First-principles data

A (110)-oriented surface of GaZn2Hf2 (space group No. 65) (12.0 Å film) was studied in HSE06, where its theoretical E_gap equals 0.00 eV.
Within r2SCAN, Zr2PdZn2 (space group P4/mbm) is found to have an average DOS within approximately ±0.2 eV of the Fermi level of 0.690 states/eV per atom.
Within AM05, Hg3Cd2Se2TeS2 (space group No. 6) (remark: doubtful: it includes the strain energy of another functional's geometry) is found to have an E_form of -0.35 eV per atom.
A (001)-oriented surface of ZrScGe (space group No. 129) (15.0 Å film) was studied in r2SCAN, where its average DOS within approximately ±0.2 eV of the Fermi level equals 0.588 states/eV per atom.